Computed values

formula & space group & system & theory & result \\
\hline
spinel Sc2ZnO4 & - & (001) plane strained biaxially by -1% & rigid-ion Morse (force field) & strain energy 1.923 meV atom⁻¹; average in-plane stress (tensile positive) -2.627 GPa \\
LaKC2O6 & Cm, no. 8 & (001) plane strained biaxially by +1.5% & PET-MAD-S 1.6 (machine-learned potential) & strain energy 1.440 meV atom⁻¹; average in-plane stress (tensile positive) 1.158 GPa \\
Al2SeS & Pmn2_1, no. 31 & ε_[001] = +0.5%, uniaxial & DFT-PBE & strain energy 0.069 meV atom⁻¹; uniaxial stress (tension positive) 0.192 GPa \\
Zn2Ga3AlO8 & R-3m & +0.75% biaxial strain in the (0001) plane & DFT-PBEsol & strain energy 1.245 meV atom⁻¹; average in-plane stress (tensile positive) 2.877 GPa \\
trigonal tellurium & P3_121, no. 152 & (0001) plane strained biaxially by -1% & PET-MAD-S 1.6 (machine-learned potential) & strain energy 0.449 meV atom⁻¹; average in-plane stress (tensile positive) -0.210 GPa \\
Ti8C5 & R-3m, no. 166 & (0001) plane strained biaxially by -1.2% & GFN1-xTB (tight binding) & strain energy 3.524 meV atom⁻¹; average in-plane stress (tensile positive) -4.496 GPa \\
InS (indium monosulfide) & - & 2D sheet, +0.75% in-plane uniaxial strain perpendicular to the shortest lattice vector & MACE-MPA-0 (machine-learned potential) & strain energy 0.349 meV atom⁻¹; 2D uniaxial stress σ (positive in tension) 0.441 N/m \\
SnZr2HfO8 & Amm2, no. 38 & (010) plane strained biaxially by -0.5% & DFT-PBE & strain energy 0.488 meV atom⁻¹; average in-plane stress (tensile positive) -1.115 GPa \\
BiS2 (bismuth disulfide) & C2/m, no. 12 & ε_[100] = +1.6%, uniaxial & DFT-PBEsol & strain energy 1.539 meV atom⁻¹; uniaxial stress (tension positive) 1.366 GPa \\
AgCu2Sn & Amm2 & +1.5% biaxial strain in the (100) plane & PET-MAD-S 1.6 (machine-learned potential) & strain energy 2.531 meV atom⁻¹; average in-plane stress (tensile positive) 1.711 GPa \\
Ti3GeO8 & Cmmm, no. 65 & (010) plane strained biaxially by +2.4% & MACE-MPA-0 (machine-learned potential) & strain energy 19.31 meV atom⁻¹; average in-plane stress (tensile positive) 11.77 GPa \\
PbSn4S5 & I4/mmm & -1% uniaxial strain along [110] & DFT (LDA) & strain energy 1.249 meV atom⁻¹; uniaxial stress (tension positive) -1.740 GPa \\
Si2P2O & Cmc2_1, no. 36 & (001) plane strained biaxially by +1% & MACE-MPA-0 (machine-learned potential) & strain energy 1.515 meV atom⁻¹; average in-plane stress (tensile positive) 1.254 GPa \\
ZrTiO4 (zirconium titanate) & Cm, no. 8 & [010] axis strained by +1.6%, remaining dimensions unchanged & DFT-PBEsol & strain energy 2.281 meV atom⁻¹; uniaxial stress (tension positive) 3.829 GPa \\
BiSbSe3 & - & 2D sheet, ε = +2% along the shortest lattice translation, zero transverse strain & DFT (LDA) & strain energy 2.595 meV atom⁻¹; 2D uniaxial stress σ (positive in tension) 1.409 N/m \\
anatase TiO2 & I41/amd & +3% biaxial strain in the (100) plane, other dimensions held & DFT-r2SCAN & strain energy 25.56 meV atom⁻¹; average in-plane stress (tensile positive) 11.04 GPa \\